Computed values

Q: What does r²SCAN give for MoCrC in P21/c, monoclinic (spin-restricted)?
A: The shear modulus is 140 GPa and the Young's modulus is 363 GPa.

Q: What does r²SCAN give for Pd5AlTe in P4/mmm, tetragonal?
A: The shear modulus is 45 GPa and the Young's modulus is 121 GPa.

Task: estimate the r2SCAN+rVV10 result for InSI in Pmmn.
Answer: shear modulus 15 GPa and Young's modulus 38 GPa

Task: estimate the r²SCAN result for ZnInGaO4 in C2/m, monoclinic.
Answer: shear modulus 63 GPa and Young's modulus 168 GPa